DFT results

Ag₆Ge₄P₁₂SSi₆ (I4̄3m), (110) surface
functional: DFT-r2SCAN
work function: 5.15 eV

6H-SiC (P63mc)
functional: a thermal average over PBEsol's bands (fitted to HSE06's, with spin-orbit coupling)
holes' conductivity mass on HSE06's bands: 1.272 mₑ